Simulation summary

Within DD-PBE0 on HSE06 geometries, an Y_Al-Y_Al pair in corundum (Al₂O₃) (charge -1, spin 1/2, about C1 symmetry, nucleus: Y with 7 O at 2.09 to 3.02 Å, part of the defect, 3.25 Å from the atom with the most spin) (remark: hardly checked against measurements for such a metal; the orbital term is left out, and may be large; the isotropic part lacks core polarization) is found to have an A_iso(⁸⁹Y) of -25.6 MHz and a ⁸⁹Y dipolar hyperfine coupling constant T (A∥ = A_iso + 2T) of -3.29 MHz.
inward diffusion of O at the Al-terminated NiAl(100) surface (1.5 O atoms/nm², from its most stable site up to 2.15 Å deep to that 2.15 to 4.3 Å deep) was studied in rev-vdW-DF2 (remark: not checked against measurements), where its effective barrier for the overall process, ZPE not included equals 0.60 eV, its zero-point vibrational energy (ZPVE) correction to the barrier height equals -0.01 eV and its attempt frequency ν0 (T = 300 °C) equals 6.4e+12 s⁻¹.